Simulation summary

Cu3Au-type HfIr3, neutral hafnium vacancy defect (VHf), 32-atom cell, Hf-rich; DFT-LDA (remark: doubtful: it includes the strain energy of another functional's geometry); energy of formation 7.6 eV
AgInSSe (No. 160), (11-20) facet, 5.8 Å film; DFT-LDA; work function φ 4.9 eV
LaYNb2O8 (No. 5); DFT (PBEsol); formation enthalpy -3.3 eV/atom
InOBr (indium oxybromide) (No. 59); DFT-LDA; effective mass of electrons 0.24 m_e
PdPt3S4 (No. 69); r²SCAN+rVV10; directionally averaged hole effective mass (harmonic mean) 0.450 m_e; energy relative to the composition-weighted average of PtS and PdS in their P42/mmc forms -0.832 meV per atom
L12 MnNi3 (Pm-3m), (111) surface, 8.1 Å film; DFT-LDA (remark: doubtful: it includes the strain energy of another functional's geometry); surface energy 2.7 J/m2
Bi2Te3 (R-3m), sheet, 1 layer; PBE+D3(BJ); energy of cleavage 0.5 J/m2
KNaAl2Te4 (I422); DFT (PBE); formation enthalpy -0.7 eV/atom